formula; space group; system; method; remark; total spin magnetic moment of the cell [μB]; highest spin moment of any atom [μB]
monoclinic YLuF₆ (yttrium lutetium fluoride); P2/m, #10; substitutional Zr on the Y site (Zr_Y), 1 in 4; PBE; -; 1; 0.740
yttrium hafnate pyrochlore; -; substitutional In on the Hf site (In_Hf), 1 in 8; PBE; -; 0.995; 0.101
hafnia; -; neutral Hf vacancy (V_Hf) in a sheet, 36-atom cell; PBE; -; 4; 0.276
double perovskite barium magnesium rhenium oxide; -; neutral Ba vacancy (V_Ba), 30-atom cell; rSCAN; -; 0.878; 0.456
cubic germanium nitride; I4̄3d, #220; neutral Ge vacancy (V_Ge), 28-atom cell; PBEsol; -; 4.001; 0.466
In2Ga2AlP5; Cm; Ru substituting for Ga (site 1 of 2), 1 in 6; PBEsol; -; 1; 0.320
trigonal Al₃AsSb₂; P3m1, #156; substitutional Se on the Sb site (Se_Sb) (site 3 of 4), 1 in 12; HSE06; doubtful; 0.497; 0.020
rutile germania; P4₂/mnm, #136; substitutional N on the O site (N_O), 1 in 16; r²SCAN; -; 1; 0.666